Computed values

Within DD-r2SCAN, the (H_i–C_O) defect complex in monoclinic HfO2 (O site surrounded by 3 Hf atoms averaging 2.08 Å away, m_tot(q = +3) = 0 μB, m_tot(q = +2) = 1 μB, q = +3 not in its ground-state configuration) (remark: it has rearranged away from the named sites; one charge is never the lowest (negative U); such values missed their lab check) is found to have a vertical absorption energy for exciting an electron from the defect at charge +2 to the conduction band of 6.05 eV.